First-principles data

Calculations on the etch step Cl2(g) → Cl (held as an anion, near the surface but with no covalent bond to it) + Cl (on the site's own Si and its neighbour Si), with the surface's Si-Si (the named bond) parted (the first reaction of Cl2 near the Si-Si dimer bond of (*Ge)2(*SiCl)SiCl; Ge in place of two of the site's Si neighbours) on Si(100) 2×1 with both atoms of every dimer bearing one Cl (1.18 nm² cell) with HSE06-D3(BJ)//r²SCAN+rVV10 (remark: r2SCAN+rVV10 missed its lab check on barriers; another bond may react more easily) yield a ΔE‡ relative to the adsorbed state of 0.79 eV, a saddle-point energy relative to the separated reactants of 0.60 eV, a barrier height for the reverse reaction of 0.61 eV and a highest overall barrier between any state and a later state on the energy profile of 0.79 eV. Calculations on the reaction C4H11OSi* + H* → C4H12OSi at a full inhibitor layer of butylsilane (bound by SiH3(nBu) + H* → SiC4H11* + H2; 2.7 per nm²) on amorphous Al2O3 film surface with an areal OH density of 7.2/nm² (1.11 nm² cell) with rev-vdW-DF2//r²SCAN+rVV10 (remark: r2SCAN+rVV10 missed its lab check on layers' densities and losses; one patch of a glass that a learned potential made; the reference surface relaxed to a lower form; the slab has a lower form) yield an energy barrier of 0.40 eV, a reaction energy to the adsorbed products of 0.30 eV, a ΔEr (gaseous product desorbed) of 1.54 eV and a gaseous product desorption energy of 1.24 eV. With HSE06-D3(BJ)//r²SCAN+rVV10, we obtain for the etch step (*N)2SiF2 + HF(g) + NH3(g) → (*N)SiF3 + *NH + NH3(g) (HF breaking the Si-N back bond, with NH3 as the proton's relay; once the site has reacted with 1 HF; the site also has a dative bond to *NH2) on β-Si3N4(0001) with 6.0 OH and 6.0 NH per nm² (1.50 nm² cell) (remark: r2SCAN+rVV10 missed its lab check on barriers; a higher saddle may lie on the way; a lower adsorbed state, with the proton already passed, may exist; a lower path may exist; a proton is already shared or passed in the adsorbed state; the saddle covers only a later part of the step; the surface is metastable, as it has a lower form) an intrinsic activation barrier (referenced to the adsorbed reactants) of 1.72 eV. Calculations on the reaction BuNH2 → C4H10N* + H* (by N-H scission, opening one of the surface's Si-O bonds; BuNH2 = butylamine) on amorphous SiO2 with 4.1 OH per nm² (1.45 nm² cell) with rev-vdW-DF2//r²SCAN+rVV10 (remark: r2SCAN+rVV10 missed its lab check on barriers; one patch of a glass that a learned potential made; the slab has a lower form) yield a ΔE‡ (from the adsorbed state) of 1.65 eV and a ΔE‡ relative to the separated reactants of 0.36 eV.